We ran HSE on W substituting for Ga, with H added, near the a-SiO₂/a-InGaZnO₄ interface (z = 0.3 Å into amorphous InGaZnO₄, with z = 0 at interface 1) (remark: one site in one model; one charge is only metastable; the glass itself may hold the carrier; the passivant doesn't stay bonded at the defect; includes a wider rearrangement of the stack; not checked against measurements) and found that its E_t − E_v (+1/0), a-InGaZnO₄ is 3.54 eV. When an O vacancy decorated with SH near the interface of amorphous Al₂O₃ on amorphous InGaZnO₄ (z = 0.6 Å into amorphous Al₂O₃, with z = 0 at interface 1) is calculated with HISS (remark: one site in one model; a metastable level in HSE06; the passivant doesn't stay bonded at the defect; the defect moves or rebonds away from this site; includes a wider rearrangement of the stack; an unsure charge correction; its depth differs with its charge; the same calculation in HSE06 missed its lab check), the E_t − E_v (+5/+4), a-InGaZnO₄ is 1.57 eV.